First-principles data

* AlGaN (Al fraction 0.8125)/AlGaN (Al fraction 0.1875) interface (substrate: AlN(0001)): HSE06+SOC (remark: this method failed a lab check: barrier for holes) hole barrier from the first layer into the second -0.646 eV
* Ca3Ni on amorphous ZrO2: r2SCAN (remark: a learned potential made the glass) work function of the parted electrode 2.858 eV
* antiperovskite Ti3AlN(100)/orthorhombic PdP2O6(010) interface: r2SCAN+rVV10 shortest distance across 1.98 Å
* δ-Ni2Si(001)/Ruddlesden-Popper Ba2ZrS4(001) interface: r2SCAN+rVV10 (remark: this method failed a lab check: work of separation) work of separation 1.36 J/m²